DFT results

PBEsol gives Ag-site Pd (next to 5 Ag, 4 Sc and 1 Ti) in ScTiAg<sub>4</sub> in P4/mmm, tetragonal (1 out of 16) a DOS near E<sub>F</sub> (about ±0.4 eV) of 0.520 states/eV per atom, a spin polarisation in the vicinity of the Fermi level of 12.83 %, a total spin moment m<sub>s</sub> of the cell of 2.293 μ_B and a maximum site-projected spin moment of 0.501 μ_B.